Calculated properties

When the band of the bend of OH bonded to Hf (mixed with the Hf-O stretch of OH bonded to Hf; bend of OH bonded to Hf and Si; one mode per cell) at the reacting site after the step Hf-O-H* + SiCl4 → Hf-O-SiCl3* + HCl (earlier: HfCl4 binds at O-H and loses Cl as HCl, then H2O replaces the grafted group's Cl with OH, releasing HCl (three times)) on hydroxylated (101) face of α-cristobalite SiO2 with 4.9 OH nm⁻² present as single silanols (cell area 1.6 nm²) is calculated with r²SCAN+rVV10 (remark: not checked against measurements; the product may have lower forms; less sure, as it couples to atoms that were held), the infrared intensity I⊥ (per cell, field perpendicular to the surface plane) is 15 km/mol.

When a Ga atom (bonded to 4 O; to 5 O without the defect; 2.62 Å from the defect) at interstitial H (charge -1; as H on metal; nearest metals In at 1.7 Å, Ga at 2.6 Å, Zn at 2.7 Å, Ga at 2.8 Å and Zn at 3.1 Å) in amorphous multicomponent oxide with In, Ga and Zn cations in a mole ratio of 2:1:3 is calculated with r2SCAN meta-GGA (remark: not checked against measurements; a learned potential made the glass; usually not the lowest form at this charge; includes a lasting rearrangement of the glass; without the cell's charged background, about 0.2 eV higher per unit of positive charge; with the core hole its sign may differ), the Ga 1s BE shift (initial state only) vs. mean Ga BE of the defect-free film is -0.10 eV and the Ga 1s BE shift (initial state only, same atom, defective minus pristine) is 0.06 eV.

When the nickel silicide Ni2Si in Pnma, No. 62 (Si-rich by 0.2 at.%) is calculated with PBEsol + dilute-defect thermodynamics (remark: the same calculation in r2SCAN missed its lab check on diffusion in compounds; a lower path may exist), the effective Ea of diffusion by the divacancy mechanism at 300 °C, b direction, sum of formation and migration energies is 3.79 eV.

We ran r2SCAN meta-GGA on an adsorbed Al atom on the Al termination of D0_22-ordered Al3Ti(001) (unreconstructed surface, lowest-energy termination) (remark: this method missed its lab check on pure metals' adatoms; uses lower magnetic states in which it wasn't relaxed) and found that its energy barrier to migration is 0.76 eV and its Arrhenius activation energy for diffusion (formation + migration), stoichiometric material at 300 °C is 1.23 eV.

When a freestanding (001)-oriented HfO2 thin film 6 cation layers thick, cut from the ferroelectric orthorhombic Pca2_1 phase (polar c axis, 2 NH3 adsorbed on each surface per 26 Å² cell, surfaces labeled by the as-cut polarization) is calculated with r²SCAN on r²SCAN+rVV10 geometries (remark: not checked against measurements; the film left that phase as it relaxed, and what it became depends on the search; sensitive to the arrangement of H), the electron potential energy in vacuum outside the positive polar surface minus that outside the negative one is 0.01 eV.

When an SnS-type monolayer of SnSe (at +2% strain along the zigzag axis with the other axis held, relaxed from a polar start) is calculated with DFT-LDA (remark: not checked against measurements; the polar form is unstable; another form is lower than the polar one), the vacuum-aligned VBM (upper-side vacuum) is -4.357 eV and the CBM vs. vacuum (top surface) is -3.830 eV.

We ran HSE06+rVV10 on r²SCAN+rVV10 geometries on isolated Pb atom on a suspended pristine 1H-WSe2 monolayer (adatom at its adsorption site, supercell with 81 sheet atoms) and found that its HOMO energy relative to the vacuum level on the atom's side is -4.47 eV and its lowest unoccupied level relative to vacuum on the atom side is -3.44 eV.

When a Cl atom (bonded to Hf; accepting an H bond from O; Cl-Hf 2.50 Å) of intact adsorbed HfCl4 on a-Al2O3 with OH coverage of 7.2 nm⁻² (surface coverage 0.90 nm⁻²) is calculated with r²SCAN ΔSCF on r²SCAN+rVV10 geometries (remark: not checked against measurements; one small patch, and a learned potential made the glass; the surface is metastable, as it has a lower form; a bond of the surface opens), the Cl 2p3/2 binding energy minus that of Cl bonded to Hf in gaseous HfCl4 is -2.67 eV, the initial-state contribution to the Cl 2p3/2 core-level shift relative to Cl bonded to Hf in gas-phase HfCl4 is -1.69 eV and the final-state term of ΔBE(Cl 2p3/2) vs. gas-phase HfCl4 (reference Cl bonded to Hf) is -0.98 eV.

When the band of the N-H stretch of weakly hydrogen-bonded NH bonded to Al and Si (one mode per cell) at the reacting site after the step N-H* + SiMe3(NMe2) → N-SiMe3* + HNMe2 on AlN(10-10), with one NH2 on each top Al and one H on each top N (0.9 nm² cell) is calculated with r²SCAN+rVV10 (remark: not checked against measurements; the product may have lower forms), the infrared intensity I⊥ (per cell, field perpendicular to the surface plane) is 0.7 km/mol.

When the etch step (*Si)(*SiH)2SiF + HF(g) + HF(g) → (*SiH)2SiF2 + *SiH + HF(g) (HF breaking the Si-Si back bond, with a second HF as the proton's relay) on Si(110) with a single hydrogen atom chemisorbed on each first-layer silicon atom (1.25 nm² surface cell) is calculated with HSE06-D3(BJ)//r²SCAN+rVV10 (remark: not checked against measurements), the simultaneous adsorption energy of both reactant molecules (below zero when bound) is -0.66 eV, the energy of the separated products relative to the separated reactants is -0.79 eV, the adsorbed product complex energy with respect to the isolated reactants is -1.02 eV and the E_des of the gaseous product is 0.23 eV.

When V_O–F complex near the a-HfO2/a-In3GaZn2O8 interface (0.1 angstroms inside the HfO2 (amorphous) from interface 1) is calculated with HISS (remark: one site in one model; shallow levels aren't counted), the most stable charge state over the full EF range of the a-In3GaZn2O8 bandgap is 1 e.

When an ordered monolayer of the phosphonic acid C12H11O3P (R-PO(OH)2 → RPO3H* + ½ H2, R = biphenyl-4-yl) on bare TiN(100) (3.2 molecules per nm², 2 per cell) is calculated with r²SCAN+rVV10 on rev-vdW-DF2 geometries (remark: this kind of calculation missed its lab check; such changes were mostly too negative), the overlayer-induced change in work function ΔW is -0.24 eV.

When SiH3⁻ formation from Bi(SiH3)2 by gas-phase DEA with loss of neutral Bi(SiH3) is calculated with B2GP-PLYP-D3(BJ)//ωB97X-D3(BJ) (remark: not checked against measurements), the minimum energy thermochemically required for the reaction at 0 K is 0.76 eV.

We ran LAK on r²SCAN geometries on an O atom (bonded to 3 In at 2.13 to 2.24 Å) in a-In-Ga-O (cation ratio In:Ga = 3:1) (quenched structure 2, no defects) (remark: such values missed their lab check; a learned potential made the glass) and found that its ¹⁷O quadrupole coupling constant (C_Q) is 3.33 MHz.

We ran r²SCAN with half a core hole on an O atom (of a hydroxyl; neighbours Zn at 2.03 Å (which has 4 O), Zn at 2.08 Å (4 O), In at 2.28 Å (6 O); H at 0.996 Å; 1.0 Å from the defect) at interstitial H (charge +1; as a hydroxyl; nearest metals Zn at 2.3 Å, Zn at 2.6 Å, In at 2.6 Å, In at 2.6 Å and Ga at 2.8 Å) in amorphous multicomponent oxide with In, Ga and Zn cations in a mole ratio of 5:1:3 (1 eV broadening applied, energy calibrant: measured ZnO peak) (remark: such values missed their lab check; a learned potential made the glass) and found that its O K-edge absorption onset at a cross section of 0.25 Mb is 533.76 eV, its E_centroid (O K-edge XAS, 528–548 eV) is 539.93 eV and its energy of the absorption maximum in the single-peaked O K-edge spectrum is 539.7 eV.

When the gas-phase electron-impact dissociative ionization Al(OAc) + e⁻ → Al⁺ + OAc + 2e⁻ is calculated with CCSD(T)//ωB97X-D3(BJ) (remark: not checked against measurements), the minimum energy thermochemically required for the reaction at 0 K is 11.40 eV.